Within r2SCAN with HSE06's shift, a-Nb<sub>2</sub>O<sub>5</sub>–Al<sub>2</sub>O<sub>3</sub>–TiO<sub>2</sub> (41.6 mol% Nb<sub>2</sub>O<sub>5</sub>, 35.4 mol% Al<sub>2</sub>O<sub>3</sub>, 23 mol% TiO<sub>2</sub>) (remark: a learned potential made the glass) is found to have a calculated Tauc band gap of 4.24 eV and a real part of the refractive index at 633 nm of 2.034.
Within DFT (r2SCAN), a-Al<sub>2</sub>O<sub>3</sub>–SiO<sub>2</sub> (38.9 mol% Al<sub>2</sub>O<sub>3</sub>, 61.1 mol% SiO<sub>2</sub>) (remark: a learned potential made the glass) is found to have a total dielectric constant (electronic + ionic) of 6.47.
a-Ge<sub>21</sub>As<sub>13</sub>Te<sub>45</sub>S<sub>21</sub> (at.%) was studied in r2SCAN with HSE06's shift (remark: a learned potential made the glass; this method failed a lab check: Tauc gap, between like materials), where its calculated Tauc band gap equals 0.828 eV.
Within r2SCAN with HSE06's shift, a-Ge<sub>24</sub>Se<sub>76</sub> (at.%) (remark: a learned potential made the glass; this method failed a lab check: Tauc gap, between like materials) is found to have a calculated Tauc band gap of 1.88 eV.
Within DFT (r2SCAN), a-Ge<sub>27</sub>As<sub>27</sub>Se<sub>20</sub>S<sub>26</sub> (at.%) (remark: a learned potential made the glass) is found to have a total dielectric constant (electronic + ionic) of 11.0.
a-Zr<sub>0.34</sub>Si<sub>0.26</sub>Hf<sub>0.23</sub>Ba<sub>0.17</sub>O<sub>1.13</sub>N<sub>0.46</sub> was studied in r2SCAN with HSE06's shift (remark: a learned potential made the glass), where its calculated Tauc band gap equals 3.87 eV and its real part of the refractive index at 633 nm equals 2.121.
a-Ge<sub>50</sub>Te<sub>36</sub>Se<sub>14</sub> (at.%) was studied in r2SCAN+rVV10 (remark: a learned potential made the glass), where its mass density (ρ) equals 5.359 g/cm^3, its elastic modulus equals 30.0 GPa, its average coordination number equals 3.00, its bond length averaged over all bonds equals 2.644 Å and its energy of formation ΔE<sub>f</sub> equals 0.0163 eV per atom.
a-Al<sub>0.61</sub>Si<sub>0.39</sub>O<sub>1.32</sub>N<sub>0.25</sub> was studied in r2SCAN with HSE06's shift (remark: a learned potential made the glass), where its calculated Tauc band gap equals 5.64 eV and its real part of the refractive index at 633 nm equals 1.686.
a-Hf<sub>0.52</sub>Sc<sub>0.48</sub>O<sub>1.09</sub>N<sub>0.45</sub> was studied in r2SCAN with HSE06's shift (remark: a learned potential made the glass), where its calculated Tauc band gap equals 3.67 eV and its real part of the refractive index at 633 nm equals 2.316.
a-HfO<sub>2</sub>–Al<sub>2</sub>O<sub>3</sub>–Ta<sub>2</sub>O<sub>5</sub> (61.1 mol% HfO<sub>2</sub>, 23.6 mol% Al<sub>2</sub>O<sub>3</sub>, 15.3 mol% Ta<sub>2</sub>O<sub>5</sub>) was studied in DFT (r2SCAN) (remark: a learned potential made the glass), where its total dielectric constant (electronic + ionic) equals 14.7.
amorphous Si61B32Zn7 oxide was studied in DFT (r2SCAN) (remark: a learned potential made the glass), where its total dielectric constant (electronic + ionic) equals 4.02.
a-Ge<sub>16</sub>Sb<sub>18</sub>P<sub>15</sub>Te<sub>51</sub> (at.%) was studied in r2SCAN+rVV10 (remark: a learned potential made the glass), where its mass density (ρ) equals 5.451 g/cm^3, its elastic modulus equals 25.6 GPa, its average coordination number equals 2.79, its bond length averaged over all bonds equals 2.715 Å and its energy of formation ΔE<sub>f</sub> equals 0.0521 eV per atom.